Simulation summary

When ordered SrHf$_{0.5}$Ti$_{0.5}$O$_{3}$ [Pmm2] (uniaxially strained by +1% along [010]) is calculated with PBE, the conduction-band effective mass is 1.54 mₑ.
When CN$_{4}$Ta$_{4}$W [P3m1] is calculated with PET-OMat-S (machine-learned potential), the Hill-averaged shear modulus G$_{H}$ is 195.4 GPa, the VRH Young's modulus is 490.2 GPa, the second-order elastic constant C$_{11}$ is 600.2 GPa, the second-order elastic constant C$_{12}$ is 187.3 GPa, the second-order elastic constant C$_{13}$ is 182.8 GPa and the second-order elastic constant C$_{33}$ is 693.2 GPa.
We ran HSE03 on alpha-manganese sulphate ((100)-plane biaxial strain: +1.5%) and found that its total magnetic moment per atom is 0.83 μB/atom.
We ran GFN1-xTB (tight binding) on LiCdC12 [P6/mmm] and found that its theoretical energy gap is 0.00 eV.
When Hf$_{2}$N$_{5}$NbZr$_{2}$ [I4/mmm] is calculated with r2SCAN, the DOS near E$_{F}$ (about ±0.2 eV) is 0.289 states/eV per atom.
We ran PBEsol on GdScFe4 [F-43m] (remark: not the ground state) and found that its cell length a is 6.987 Å, its theoretical density is 8.288 g/cc, its avg. NN distance r$_{NN}$ is 2.607 Å, its shortest bond length from Fe to its first coordination sphere is 2.463 Å and its longest Fe bond length in the first coordination shell is 2.478 Å.
We ran GW (G0W0 from PBE) on ordered Ga$_{0.75}$Al$_{0.25}$As [P3m1] (uniaxially strained by +1.2% along [0001]) and found that its theoretical energy gap is 1.35 eV. Experimentally, Ga0.75Al0.25As (alloy, F-43m) has a band gap of 1.81 eV (film, 300 K, direct, reflectivity).
When yttrium orthoniobate [Cmmm] (external pressure of 7.5 GPa) is calculated with GW (G0W0 from PBE), the theoretical energy gap is 3.65 eV. Experimentally, YNbO4 (C2/c) at ambient pressure has an optical gap of 4.3 eV (luminescence excitation spectrum).
When CdNiO$_{4}$ [Imma] is calculated with LDA, the theoretical energy gap is 0.00 eV.
We ran SCAN on CO$_{4}$Si [P$\bar{3}$m1] (remark: doubtful: it includes the strain energy of another functional's geometry) and found that its ΔE$_{f}$ is -1.57 eV per atom.
We ran PBEsol on GeTa$_{2}$Te [Imm2] ((010)-plane biaxial strain: +1.5%) and found that its cell length a is 3.579 Å, its unit-cell parameter b is 3.560 Å, its unit-cell parameter c is 12.09 Å, its theoretical density is 12.12 g/cc, its avg. NN distance r$_{NN}$ is 2.662 Å and its shortest bond length from Ge to its first coordination sphere is 2.607 Å.
We ran PET-OMAD-S (machine-learned potential) on Ba$_{3}$O$_{9}$SnTi$_{2}$ [Cmmm] (external pressure of 10 GPa) and found that its atomic volume is 12.4 A^3/atom.
We ran LDA on WSTe [Cm] (-1.6% uniaxial strain along [100]) and found that its harmonic mean of the directional hole effective masses is 0.950 mₑ.
When Al$_{2}$NP [P3m1] ((0001)-plane biaxial strain: -4.5%) is calculated with PET-OMat-S (machine-learned potential), the atomic volume is 14.3 A^3/atom.
When Ni$_{3}$PdSi$_{8}$ [Cmmm] is calculated with LDA, the DOS near E$_{F}$ (about ±0.4 eV) is 0.298 states/eV per atom.
When Pr2TiAlO6 [R-3] (-0.5% uniaxial strain along [0001]) is calculated with r2SCAN, the maximum site-projected spin moment is 2.139 μ_B.